Computed values

compound; symmetry; system; theory; remark; result
Sr-åkermanite (Sr2MgSi2O7); P-421m; -; r2SCAN; signs depend on the cell's orientation; "piezoelectric modulus d14 1.1 pC/N; piezoelectric modulus d36 -2.6 pC/N"
Gd3NCl6; P-1, triclinic; -; r2SCAN; -; "mean on-site force constant Φ_ii of Gd 160 N/m; mean on-site force constant Φ_ii of N 200 N/m; mean on-site force constant Φ_ii of Cl 65 N/m"
Pd5SnSi; P4/mmm, tetragonal; -; PBEsol + spin-orbit coupling; -; "electron–phonon coupling constant λ 0.12; partial λ of the lowest three phonon branches relative to λ_tot 35 %; SC transition temperature (Tc) 0.00 K; superconducting Tc from anisotropic theory 0.00 K; electronic heat capacity coefficient renormalised by electron-phonon coupling 2.6 mJ/(K² mol of formula units); spin-summed Fermi-level DOS 0.14 per eV per atom"
Ca2Ge; Pnma; -; r2SCAN; -; "F_vib(50 K) 26 meV atom⁻¹; F_vib(100 K) 22 meV atom⁻¹; F_vib(200 K) 1 meV atom⁻¹; F_vib(298 K) -32 meV atom⁻¹; F_vib(600 K) -175 meV atom⁻¹; F_vib(1000 K) -425 meV atom⁻¹"
Th2AlH4; I4/mcm, tetragonal; p-type conduction; HSE06 + spin-orbit coupling; -; "Seebeck coefficient (1e+18 cm⁻³ doping, 900 K) 7 μV K⁻¹; Seebeck coefficient (1e+19 cm⁻³ doping, 900 K) 7 μV K⁻¹; Seebeck coefficient (1e+20 cm⁻³ doping, 900 K) 8 μV K⁻¹; Seebeck coefficient (1e+21 cm⁻³ doping, 900 K) 8 μV K⁻¹"
ZnAl2B28; P1, triclinic; n-type carriers; r2SCAN + spin-orbit coupling; The undoped crystal's own electrons and holes change the coefficient by 10 μV/K or more up to 10¹⁹ per cm³ at 900 K, and the second set's often at heavier doping and lower temperature too. Those values hang on the gap, and on giving electrons and holes the same relaxation time. r2SCAN usually makes a gap too narrow. HSE06 gives these bands a gap of 1.27 eV; "maximum PF/τ at 300 K 9.5 ×10¹⁰ W/(m K² s); maximum PF/τ at 600 K 18 ×10¹⁰ W/(m K² s); maximum PF/τ at 900 K 21 ×10¹⁰ W/(m K² s)"
ZnInRhO4; Imma; at 600 K; r2SCAN; -; "phonon frequency below which 50% of the heat is carried 57 1/cm; phonon frequency below which 90% of the heat is carried 180 1/cm"
Hg2CdSeS2; Cmc2_1, orthorhombic; -; r2SCAN+rVV10; -; "nearest-neighbour bond length d(Cd–S) 2.53 Å; nearest-neighbour bond length d(Hg–S) 2.55 Å; nearest-neighbour bond length d(Cd–Se) 2.64 Å"
BaZnOTe; P6_3mc, hexagonal; -; r2SCAN; -; "ordinary refractive index 2.518; refractive index for light polarized along the c axis 2.118"
ZrNb2C2; Immm, orthorhombic; -; r2SCAN; -; "electron–phonon coupling constant λ 0.29; partial λ of the lowest three phonon branches relative to λ_tot 28 %; SC transition temperature (Tc) 0.00 K; superconducting Tc from anisotropic theory 0.00 K; electronic heat capacity coefficient renormalised by electron-phonon coupling 4.4 mJ/(K² mol of formula units); spin-summed Fermi-level DOS 0.29 per eV per atom"
Cu2AsPO7; Cm, monoclinic; -; r2SCAN and HSE06; -; "maximum thickness-shear electromechanical coupling coefficient k² 1.9 %; highest e_31,f under substrate clamping 0.49 C/m2; maximum piezoelectric energy-harvesting figure of merit (FOM) 2.8 GPa"
ScAs3O9; Cc, monoclinic; -; r2SCAN; signs depend on the cell's orientation; "purely electronic Pockels coefficient r42 0.89 pm/V; purely electronic Pockels coefficient r23 0.88 pm/V; purely electronic Pockels coefficient r11 0.53 pm/V; purely electronic Pockels coefficient r33 -0.36 pm/V; purely electronic Pockels coefficient r13 -0.23 pm/V; purely electronic Pockels coefficient r21 -0.11 pm/V"